Formula & Symmetry & System & Functional & Remark & Surface energy per unit area [J/m²] & expt. \\
\hline
(11$\bar{2}$0) NbZrC$_2$ surface & R$\bar{3}$m, no. 166 & 9.6 Å thick film & MACE-MPA-0 (machine-learned potential) & - & 2.81 & - \\
MgZnO2 & P3m1 & (11-20) surface, 4.9 Å film & DFT (PBEsol) & - & 1.27 & - \\
orthorhombic tridymite (SiO$_2$) & C222$_1$, no. 20 & (110) facet, 13.0 Å thick film & DFT (PBE) & doubtful: it includes the strain energy of another functional's geometry & 1.75 & SiO2 (phase not stated): mean surface energy = 0.287 J/m² (surface free energy in vacuo) \\
(100) MgSiO$_3$ surface & C2/m, no. 12 & 12.3 Å thick film & rigid-ion Morse (force field) & - & 0.89 & - \\
(010) Ti$_2$CaO$_5$ surface & Pmmn, no. 59 & 11.8 Å thick film & MACE-MPA-0 (machine-learned potential) & - & 0.63 & - \\
CoFe & Imma & (001) surface, 11.9 Å film & PET-OMat-S (machine-learned potential) & - & 2.27 & - \\
(111) L12 Pt$_3$Pd surface & - & 4.6 Å thick film & LDA (VWN) & doubtful: it includes the strain energy of another functional's geometry & 2.14 & - \\
WC & Cmcm & (001) surface, 4.5 Å film & DFT (PBE) & doubtful: it includes the strain energy of another functional's geometry & 3.42 & WC (P-6m2): mean surface energy = 2.8 J/m² \\